Computed values

crystal  space group  method  result
Ba2Ir3CuSb4  P-4m2  DFT (r2SCAN)  d_NN(Ir–Sb) 2.66 Å; d_NN(Cu–Sb) 2.70 Å; d_NN(Ba–Ir) 3.49 Å
Cu5Au6  Immm  DFT (r2SCAN)  calculated bandgap energy 0.0 eV
Pd6BP  P-31c  DFT (r2SCAN)  N(E_F) 0.42 per eV per atom
Na5CuAs2  P63/mmc  DFT (r2SCAN)  m_e* 0.21 mₑ